Computed values

With SevenNet-0 (machine-learned potential), we obtain for rhombohedral Mg$_{2}$SSe (space group No. 160) a bulk modulus B of 49 GPa. Calculations on triclinic Al$_{2}$InSb$_{3}$ (space group No. 1) with r2SCAN0 yield a calculated minimum direct band gap of 2.464 eV. With PBE+D3(BJ), we obtain for monoclinic Te$_{2}$As$_{2}$S (space group No. 12) a cell length a of 13.34 Å, a b of 3.867 Å, a lattice parameter c of 9.633 Å, a volumetric mass density of 5.888 g/cm³, an avg. NN distance r$_{NN}$ of 2.626 Å and a lattice angle β of the conventional cell of 97.16 deg. With PBEsol, we obtain for hexagonal Ti$_{4}$SiPd (space group No. 187) (lattice fixed to that of Ru$_{4}$SiPd) a density of states N(E) averaged over approximately E$_{F}$ ± 0.2 eV of 0.799 states/eV per atom. With GLLB-SC, we obtain for trigonal HgSe (space group No. 154) a conduction-band effective mass of 0.60 mₑ. In experiments on HgSe (F-43m), the electron mass is 0.03 m_e (density-of-states). Calculations on trigonal Ga$_{2}$PAs (space group No. 156) (+4.5% isotropic strain within the (0001) plane) with PBEsol (remark: doubtful: the gap is so narrow that the bands may be inverted) yield a hole effective mass (harmonic mean over directions) of 0.188 mₑ. Calculations on orthorhombic MoWO$_{6}$ (space group No. 25) (+3% strain applied along the [100] axis) with PET-OMat-S (machine-learned potential) yield an E$_{strain}$ of 17.90 meV per atom and a tension-positive uniaxial stress of 13.09 GPa. Calculations on trigonal SnTa (space group No. 164) with r2SCAN+rVV10 yield a mean carrier speed at the Fermi energy of 4.969 10⁵ m/s.